Computed values

Sn₃AgAu₄ in No. 25, under uniaxial strain of -1% in the [001] direction; DFT (r2SCAN); DOS within ~0.2 eV of EF: 0.365 states/eV per atom; ΔE vs. the undeformed cell: 0.120 meV atom⁻¹; tension-positive uniaxial stress: -0.202 GPa
AlAg₂ in No. 65; hybrid DFT (HSE06); DOS within ~0.2 eV of EF: 0.247 states/eV per atom
Ru₂BaKO₆ in No. 47; DFT (r2SCAN); DOS within ~0.2 eV of EF: 0.284 states/eV per atom; spin polarization P close to the Fermi level: 11.07 %; highest spin magnetic moment among all atomic sites: 1.398 Bohr magnetons
SnZnCa in No. 12; hybrid DFT (HSE06); DOS within ~0.2 eV of EF: 0.254 states/eV per atom
CrB-type niobium monoboride in No. 63, +0.8% (001) biaxial strain; r2SCAN+D3(BJ); DOS within ~0.2 eV of EF: 0.229 states/eV per atom; mean Fermi speed: 6.207 10⁵ m/s; ΔE vs. the undeformed cell: 2.663 meV atom⁻¹; mean in-plane stress σ∥ (positive = tensile): 4.671 GPa
CdMn₃N in No. 221, using the Mn₃ZnN cell parameters; DFT (r2SCAN); DOS within ~0.2 eV of EF: 0.354 states/eV per atom; spin polarization P close to the Fermi level: -59.01 %; highest spin magnetic moment among all atomic sites: 3.220 Bohr magnetons
Rh₄Ti in No. 139, using the CrRh₄ cell parameters; hybrid DFT (HSE06); DOS within ~0.2 eV of EF: 0.721 states/eV per atom
AlCuNiZr in No. 216; DFT (r2SCAN); DOS within ~0.2 eV of EF: 0.421 states/eV per atom; mean Fermi speed: 3.895 10⁵ m/s; directionally averaged bare plasma frequency: 3.466 eV; ρ0λ averaged over transport directions: 17.46 10⁻¹⁶ Ω m²
Hf2CuSn in P4/mmm; DFT (r2SCAN); DOS within ~0.2 eV of EF: 0.738 states/eV per atom; mean Fermi speed: 3.952 10⁵ m/s; directionally averaged bare plasma frequency: 4.582 eV; ab-plane unscreened plasma frequency: 4.741 eV; ħω_p,c: 4.246 eV; ρ0λ averaged over transport directions: 11.29 10⁻¹⁶ Ω m²
PdPt₄MgSb in No. 123; DFT-PBEsol; DOS within ~0.2 eV of EF: 0.375 states/eV per atom; G_VRH: 71.10 GPa; Hill-averaged Young's modulus: 189.2 GPa; elastic stiffness c11: 253.3 GPa; elastic stiffness c12: 160.6 GPa; elastic stiffness c13: 150.2 GPa
InCuHf in No. 186; hybrid DFT (HSE06); DOS within ~0.2 eV of EF: 0.182 states/eV per atom; G_VRH: 67.99 GPa; Hill-averaged Young's modulus: 169.1 GPa; elastic stiffness c11: 203.2 GPa; elastic stiffness c12: 78.64 GPa; elastic stiffness c13: 67.74 GPa
Hf4VRu in P4/mmm; DFT-PBEsol (remark: not the ground state); DOS within ~0.2 eV of EF: 1.290 states/eV per atom; spin polarization P close to the Fermi level: 4.89 %; G_VRH: 45.74 GPa; Hill-averaged Young's modulus: 122.7 GPa; elastic stiffness c11: 215.5 GPa; elastic stiffness c12: 92.24 GPa
tungsten diarsenide in No. 12, +1.2% (010) biaxial strain; DFT (r2SCAN); DOS within ~0.2 eV of EF: 0.366 states/eV per atom; ΔE vs. the undeformed cell: 5.276 meV atom⁻¹; mean in-plane stress σ∥ (positive = tensile): 3.995 GPa
Ta₂NbGe₂Si₄ in No. 21; hybrid DFT (HSE06); DOS within ~0.2 eV of EF: 0.293 states/eV per atom
CsCl-type cobalt monosilicide, +1% [001] uniaxial strain, lateral dimensions fixed; DFT-PBEsol; DOS within ~0.2 eV of EF: 0.893 states/eV per atom; mean Fermi speed: 2.582 10⁵ m/s; spin polarization P close to the Fermi level: -53.28 %; highest spin magnetic moment among all atomic sites: 0.490 Bohr magnetons; ΔE vs. the undeformed cell: 0.309 meV atom⁻¹; tension-positive uniaxial stress: 1.730 GPa
SnInNb₆ in No. 200; r2SCAN+rVV10; DOS within ~0.2 eV of EF: 1.440 states/eV per atom
Heusler MnCo₂Sb in No. 225; DFT (LDA); DOS within ~0.2 eV of EF: 0.999 states/eV per atom; mean Fermi speed: 2.336 10⁵ m/s; spin polarization P close to the Fermi level: -52.24 %; highest spin magnetic moment among all atomic sites: 3.280 Bohr magnetons
MoLi₂Br₆ in No. 148; rVV10; DOS within ~0.2 eV of EF: 0.582 states/eV per atom; spin polarization P close to the Fermi level: 100 %; G_VRH: 10.80 GPa; Hill-averaged Young's modulus: 27.64 GPa; elastic stiffness c11: 44.19 GPa; elastic stiffness c12: 15.39 GPa
SnRhIrHf in No. 119; rSCAN; DOS within ~0.2 eV of EF: 0.283 states/eV per atom; mean Fermi speed: 2.799 10⁵ m/s
RuTa₃ in No. 71; r2SCAN+SOC; DOS within ~0.2 eV of EF: 0.485 states/eV per atom; mean Fermi speed: 5.098 10⁵ m/s
NiAlW₂ in No. 25; hybrid DFT (HSE06); DOS within ~0.2 eV of EF: 0.664 states/eV per atom; mean Fermi speed: 3.033 10⁵ m/s
Nb₃W₄ in No. 166, using the Ta₄Nb₃ cell parameters; DFT-PBEsol; DOS within ~0.2 eV of EF: 0.540 states/eV per atom
In₂Mg in No. 65; HISS; DOS within ~0.2 eV of EF: 0.349 states/eV per atom
TiNbTa₂N₄ in No. 25, using the Ta₂NbVN₄ cell parameters; r2SCAN+SOC; DOS within ~0.2 eV of EF: 0.437 states/eV per atom